First-principles data

## ZrNiSi in P63mc, (11-20) surface, 8.0 Å film
v2-sregTM results
calculated E_gap: 0.00 eV